DFT results

When Ti6W5Ru in Immm is calculated with PBEsol, the formation energy from the elements is -0.06 eV/atom.